Calculated properties

Formula, Symmetry, Case, Theory, Result
Ni1 Pt1 Ti1 Zn1(100), I-4m2, 5.7 Å thick layer, DFT-r2SCAN, WF 4.37 eV
Mo8 V1, I4/mmm, "neutral Mo vacancy (next to 6 Mo and 2 V), 27-atom supercell", DFT-PBEsol, average DOS within approximately ±0.4 eV of the Fermi level 0.745 states/eV per atom